Crystal & Space group & System & Functional & Remark & Result \\
\hline
defect chalcopyrite HgAl$_{2}$Se$_{4}$ & I$\bar{4}$, #82 & - & hybrid DFT (HSE06) & - & calculated band gap E$_{g}$ 2.41 eV \\
orthorhombic Cs$_{3}$Au$_{2}$I & Cmmm, #65 & - & r²SCAN+rVV10 & - & mass density 6.28 g/cm³; atomisation energy per atom 2.69 eV/atom \\
trigonal HgCdSe$_{2}$ & P3$_{2}$21, #154 & - & DFT (r2SCAN) & - & mass density 7.37 g/cm³; decomposition energy ΔE$_{d}$ (compound minus competing phases) 39 meV per atom; atomisation energy per atom 2.12 eV/atom \\
tetragonal Eu$_{2}$RuN$_{2}$H$_{2}$ & I4/mmm, #139 & - & DFT (r2SCAN) & - & compression modulus 129 GPa \\
monoclinic MgMnFe$_{4}$O$_{8}$ & C2/m, #12 & - & r²SCAN+U & - & net magnetization 0.36 μB per atom \\
rhombohedral La$_{2}$PoTe & R$\bar{3}$m, #166 & - & r²SCAN+rVV10 & - & mass density 7.28 g/cm³; decomposition energy ΔE$_{d}$ (compound minus competing phases) -8 meV per atom; atomisation energy per atom 5.01 eV/atom; electronic DOS g(E$_{F}$) 0.61 per eV per atom \\
trigonal Ta$_{4}$WGe$_{3}$B & P$\bar{3}$1m, #162 & - & DFT-PBE & - & formation enthalpy -0.35 eV/atom \\
rhombohedral Fe$_{3}$CrO$_{6}$ & R32, #155 & - & hybrid DFT (HSE06) & - & calculated band gap E$_{g}$ 3.36 eV \\
monoclinic V$_{6}$C$_{5}$ & C2/m, #12 & - & DFT (r2SCAN) & - & compression modulus 248 GPa \\
rhombohedral Mn$_{2}$FeNbO$_{6}$ & R3, #146 & element: Li & r²SCAN+U & - & mean binding energy of lithium in the interstices 1.74 eV/atom; average Li intercalation voltage 1.74 V; volume increase of the Li-filled structure relative to the unfilled host 6.4 %; lithium uptake in atoms per formula unit 1; energy above competing phases after full Li insertion 48 meV per atom \\
SmZn2Al2 & I4/mmm & - & DFT-PBE & 4f moments left out & net magnetization 0.00 μB per atom \\
triclinic (Se$_{7}$S)(SCl$_{2}$)(SeCl$_{2}$) & P1, #1 & - & r²SCAN+rVV10 & - & frequency shift per unit pressure of the highest Gamma-point phonon -14.50 cm⁻¹ per GPa; mode Grüneisen parameter of the highest-frequency zone-center phonon -0.31; dω/dP of the highest Raman-active mode -14.50 cm⁻¹ per GPa; lowest mode Grüneisen parameter among Γ-point phonons above 50 cm⁻¹ -0.63; bulk modulus K under hydrostatic loading 10 GPa; ω$_{max}$(Γ) without LO-TO splitting 464 cm-1 \\
Cd2(CN2)F2 & C2/m & - & hybrid DFT (HSE06) & - & calculated E$_{g}$^dir 3.82 eV \\
tetragonal ThUCu$_{2}$Ga$_{6}$ & P4mm, #99 & - & DFT-PBE & - & formation enthalpy -0.31 eV/atom \\
triclinic LiSiBO$_{4}$ & P1, #1 & - & the Bethe-Salpeter equation (on r²SCAN's bands) & - & BSE-calculated electron–hole binding energy of the lowest-lying spin-singlet exciton 1.047 eV; energy spacing from the lowest singlet exciton (S$_{1}$) to the first nondark one 0.000 meV; exciton singlet–triplet splitting 133.6 meV \\
orthorhombic TaV$_{2}$CAs & Cmcm, #63 & - & DFT (r2SCAN) & - & mass density 9.58 g/cm³; decomposition energy ΔE$_{d}$ (compound minus competing phases) 110 meV per atom; atomisation energy per atom 6.10 eV/atom; electronic DOS g(E$_{F}$) 0.55 per eV per atom \\